Simulation summary

compound, system, method, remark, density of states within about 0.2 eV of the Fermi level [states/eV per atom]
L10 PtHg (110), film thickness 16.8 Å, WC, doubtful, 0.345